- 4H-SiC, Au_Si, 4H polytype, charge -1, spin 1, on the hexagonal site of Si, about Cs symmetry, nucleus: C with 4 Si at 1.87 to 1.89 Å, 4.78 Å from the atom with the most spin, mean of 2 alike: HSE (remark: the ground state is unsure) ¹³C hyperfine A-tensor eigenvalue closest to zero 6.87 MHz, middle principal component of the carbon-13 HFC tensor (ordered by magnitude) 6.96 MHz, ¹³C hyperfine tensor eigenvalue with the largest absolute value 12.0 MHz, core-polarization contribution to the ¹³C isotropic hyperfine coupling constant -1.61 MHz
- cubic diamond (C), Na_C, charge -2, spin 1/2, about C3v symmetry, nucleus: C with 4 C at 1.52 to 1.54 Å, 3.63 Å from the atom with the most spin, mean of 3 alike: HSE ¹³C hyperfine A-tensor eigenvalue closest to zero 9.38 MHz, middle principal component of the carbon-13 HFC tensor (ordered by magnitude) 9.63 MHz, ¹³C hyperfine tensor eigenvalue with the largest absolute value 14.8 MHz, core-polarization contribution to the ¹³C isotropic hyperfine coupling constant -1.33 MHz